Computed values

At the r2SCAN with HSE06's shift level, a-Ge0.33As0.23Se0.44 (remark: a learned potential made the glass) shows a n(1550 nm) of 3.223.
At the r2SCAN with HSE06's shift level, a-Ge0.28As0.27Te0.26S0.19 (remark: a learned potential made the glass) shows a n(1550 nm) of 3.616.
According to r2SCAN with HSE06's shift, a-Ge0.2Te0.67S0.13 (remark: a learned potential made the glass) has a n(1550 nm) of 4.139.
At the r2SCAN with HSE06's shift level, a-Ge0.06As0.19Te0.68Se0.07 (remark: a learned potential made the glass) shows a n(1550 nm) of 4.626.
At the r2SCAN with HSE06's shift level, a-As0.19Sb0.23Se0.58 (remark: a learned potential made the glass) shows a n(1550 nm) of 3.089.
According to r2SCAN with HSE06's shift, a-Ge0.06As0.19Se0.75 (remark: a learned potential made the glass) has a n(1550 nm) of 2.672.
At the r2SCAN with HSE06's shift level, amorphous As8S83Se9 (remark: a learned potential made the glass) shows a n(1550 nm) of 2.197.
According to r2SCAN with HSE06's shift, a-Ge0.42As0.2S0.38 (remark: a learned potential made the glass) has a n(1550 nm) of 3.342.
At the r2SCAN with HSE06's shift level, a-Si0.23Te0.77 (remark: a learned potential made the glass) shows a n(1550 nm) of 3.307.
According to r2SCAN with HSE06's shift, a-As0.22Sb0.34Se0.44 (remark: a learned potential made the glass) has a n(1550 nm) of 3.616.
According to r2SCAN with HSE06's shift, a-Ge0.31As0.18Te0.24Se0.27 (remark: a learned potential made the glass) has a n(1550 nm) of 3.708.
At the r2SCAN with HSE06's shift level, amorphous Ge19Sb19Te62 (remark: a learned potential made the glass) shows a n(1550 nm) of 4.854.